First-principles data

MgZnO2 (Pmc21), Y on Zn's site, an ordered alloy; DD-RSH-CAM; nearest-neighbour Y–O distance, charge state +1 2.10 Å; yttrium displacement from the lattice site in the +1 charge state 0.11 Å